reactant complex of the gas-phase ligand exchange Ni(EtCp)2 + AlCl3 → Ni(EtCp)Cl + Al(EtCp)Cl2, triplet state by ωB97M-V//ωB97X-D3(BJ) (remark: not checked against measurements) => enthalpy at 298 K relative to the separated reactants -89.8 kJ/mol
4H-carborundum, iron substituting for silicon, 4H, Si(h) site, charge state +2, 2 unpaired electrons, free-carrier scattering neglected, defect concentration 1×10²⁰ cm⁻³ by HSE06 (partly with r2SCAN force constants) + T-matrix and Boltzmann transport (remark: the same calculation in r2SCAN missed its lab check on dopants that give free carriers; the defect's scattering is probably a little low; leaves out scattering by the defect's spin or reorientation; from a small supercell, whose images affect the defect strongly) => lattice thermal conductivity at 300 K (perpendicular to c) 236 W/(m K), lattice thermal conductivity at 300 K (along c) 210 W/(m K)
clean AlN(10-10) surface, reaction B(C2H5)3(g) → B(C2H5)2* + C2H5* (dissociative adsorption; B(C2H5)2 goes to the N atom and C2H5 to the Al atom) at two top atoms that face each other across a trough (bare Al and bare N), lateral cell size 1.23 nm² by r2SCAN+rVV10 (remark: its k-points omit Γ, so the gap may be too wide) => highest occupied level of the slab (before the step, relative to vacuum) -5.84 eV, lowest unoccupied level of the slab (before the step, relative to vacuum) -2.42 eV
niobium disilicide (space group No. 180), C40 crystal, shear plane (0001), shear direction [01-10], cell otherwise free to relax by PBEsol (remark: the same calculation in r2SCAN missed its lab check) => ideal shear strength (first peak of the true stress) 21.9 GPa
GaMe3 adsorbed on GaAs(110), with one OH on each top Ga and one H on each top As, coverage 0.74 per nm², reacted: split into GaC2H7O (with OH from the surface, unbound) and CH3 (on Ga), 1 Ga-C bond opened by HSE06-D3//r2SCAN+rVV10 (remark: not checked against measurements; the surface is metastable, as it has a lower form; other products may be lower) => reactive adsorption energy from the gas (negative if exothermic) -1.68 eV
CH3 adsorbed on Al-terminated Al3Ta(110) precovered with 8.6 CH3 per nm², lateral cell area: 1.4 nm² by rev-vdW-DF2 (remark: the layer has a lower arrangement that the search missed) => net Bader charge on the adsorbate -0.66 e, work function change on adsorption 0.03 eV, highest harmonic wavenumber of the adsorbate 3092 cm-1
low-cristobalite SiO2(101) carrying 4.9 single silanol (≡Si–OH) sites per nm², etch step (*CH2)(*O)2SiF + H(g) → (*CH2)(*O)SiHF + *O• (H• breaking the Si-O back bond, from the Si side; CH2 in place of one of the site's O neighbours), 1.63 nm² slab model by RPBE//r2SCAN+rVV10 (remark: r2SCAN+rVV10 missed its lab check on barriers; a lower path may exist; semilocal DFT tends to lower or remove radicals' barriers; the saddle may be that of another motion) => activation barrier (from the adsorbed state) 1.76 eV, transition-state energy (relative to the separated reactants) 1.82 eV, reverse barrier 0.03 eV, overall barrier (largest rise from any state to a later one) 1.82 eV
strontium- and hafnium-codoped wurtzite GaN, with 4.17% and 4.17% of cation sites occupied, respectively, zero pressure, single Ga44Sr2Hf2N48 SQS realization, lowest switching path found with all atoms free to move independently, 48 f.u. by PBEsol (remark: not checked against measurements) => switching barrier 97.0 meV per formula unit
Ir(111)-(2×2) with 0.25 ML of O in fcc sites, Cl atom (bonded to W; Cl-W 2.26 Å) of intact adsorbed WOCl4, adsorbed at an areal density of 0.98/nm² by r2SCAN ΔSCF on r2SCAN+rVV10 geometries (remark: its lab check passed, but had no case like this; partly dissociated, with a bond stretched by over 18%; at best metastable, as a reacted form is lower; a bond of the surface opens) => core-level Cl 2p3/2 binding energy (from the Fermi level, calibrated to one measured line) 198.16 eV
V_O–2H complex near the interface of the HfO2/SiO2 stack with Si0.75Ge0.25(001) strained to Si, a-SiO2 region, distance d = 0.9 Å from interface 1, SiO2 on the top Si0.75Ge0.25(001) face by HISS (remark: one site in one model; not checked against measurements) => binding energy (positive if bound) relative to 2 free H atoms (charge 0 before and after) 6.00 eV, binding energy (positive if bound) relative to 2 free H atoms (Fermi level at the VBM of Si0.75Ge0.25) 6.00 eV, binding energy (positive if bound) relative to 2 free H atoms (Fermi level at mid-gap of Si0.75Ge0.25) 6.00 eV, binding energy (positive if bound) relative to 2 free H atoms (Fermi level at the CBM of Si0.75Ge0.25) 6.00 eV
α-aluminium oxide (space group No. 167), mercury substituting for aluminum, charge +1, spin 1, about C3 symmetry, nucleus: O with 3 Al at 1.87 to 2.03 Å and 1 Hg at 2.17 Å, 2.17 Å from the atom with the most spin, mean of 3 alike by DD-PBE0 on HSE06 geometries => isotropic ¹⁷O hyperfine coupling a -24.6 MHz, axial ¹⁷O hyperfine coupling b (A∥ = a + 2b) -23.6 MHz, quadrupole coupling eQVzz/h of ¹⁷O -5.06 MHz, net spin on the atom (in its Voronoi cell) 0.264 electrons
moly disilicide (space group No. 139), brittle cleavage along a (001) sheet of Sc solutes occupying Mo lattice sites, C11b structure with 2.44 Sc atoms per nm² (equivalently 1 per 4 2D primitive cells), neutral cell, separation between planes 1.33 Å apart, both cleavage faces terminated by Si by RPBE on rescaled r2SCAN geometries (remark: not checked against measurements) => change in the rigid work of separation per Sc atom (from the pure crystal's) -1.04 eV, peak traction (in rigid separation, estimated at r2SCAN's peak opening) 29.7 GPa, relative change in the peak traction (from the pure crystal's, estimated at r2SCAN's peak opening) -7.9 %
Ga DB (N_3 back-bonds) with added Br, SiO2 on polar GaN, near-interface, in the GaN, 0.7 Å away from interface 1 with SiO2, gallium face (0001) by HSE06 (remark: one site in one model; the passivant also bonds to other atoms) => net spin moment (charge state +1) 1 μB, length of the Br atom's shortest bond, to Ga (charge state +1) 2.589 Å, intrinsic atomic orbital (IAO) charge of the Br atom (charge state +1) 0.31 e, largest Hirshfeld spin of one atom, on Br (charge state +1) 0.53 μB
clean hexagonal La2O3(0001), etch step SOCl2(g) → Cl (on 2 La) + SOCl (on 1 La and 1 O), with the surface's La-O formed (SOCl2 breaking its S-Cl bond), 1.20 nm² slab model by r2SCAN+rVV10 (remark: the saddle covers only a later part of the step; charges from the smooth valence density) => Bader charge of the reacting La atom at the transition state 2.09 e, Bader charge of the reacting O atom at the transition state -1.25 e, Bader charge of the reacting S atom at the transition state 1.88 e, Bader charge of the reacting Cl atom at the transition state -0.55 e
gas-phase formation of WH2Br3 and HBr from WHBr4 and H2 by protonolysis by ωB97M-V//ωB97X-D3(BJ) (ωB97X-V for some structures) (remark: this method missed its lab check on activation energies; strong spin-orbit coupling is left out) => activation enthalpy at 298 K (from separated reactants, doublet path) 83.6 kJ/mol
non-crystalline Ga-Zn oxide of metal composition Ga:Zn = 2:1, Ga atom (bonded to 5 O; to 4 O without the defect; 3.66 Å from the defect) at interstitial H (charge -1; as H on metal; nearest metals Ga at 1.6 Å, Zn at 2.5 Å, Zn at 3.0 Å, Zn at 3.1 Å and Zn at 3.2 Å) by HSE06 on r2SCAN geometries (remark: such values missed their lab check; a learned potential made the glass; usually not the lowest form at this charge) => quadrupole coupling C_Q of ⁷¹Ga 7.5 MHz